{"compound": "Si–O bond scission of SiF2–O by HF together with the H3O⁺ cation in water, cyclic SiF2O(SiH2O) (cluster model for strained SiO2)", "system": "3 further explicit waters, etchant at 1 mol/L, its parts already together, associative path", "method": "ωB97M-V/SMD//B3LYP-D4", "remark": "this method missed its lab check; the change with temperature is unreliable; rough, as its top isn't a saddle", "activation free energy at 80 °C (largest rise from the reactants or any earlier minimum) [kJ/mol]": 42.2, "log10 of the per-bond transition state theory rate in s⁻¹ at 80 °C with 1 M preformed etchant complex": 6.6}